HfSn3O8 (space group P-4m2) by PBEsol → calculated band gap 2.20 eV
GdTeSe2O (space group P4/nmm), keeping the LaTeSe2O lattice by PBEsol → net moment 1.40 μB per atom
LaPdSb (space group F-43m) by PBEsol (remark: doubtful) → static permittivity 20.7
V3AuCu (space group I4mm) by PBEsol → elastic constant C33 277.7 GPa, elastic constant C44 60.84 GPa, Drude plasma energy (mean over directions) 3.723 eV, Drude plasma energy (in the basal plane) 3.997 eV, Drude plasma energy (along c) 3.105 eV, resistivity times mean free path, ρλ (mean over directions) 10.43 10⁻¹⁶ Ω m²